Calculated properties

* Mg6Pd5HfBr36(10-12) surface (space group P321, #150): r2SCAN meta-GGA surface energy σ 0.2 J m⁻²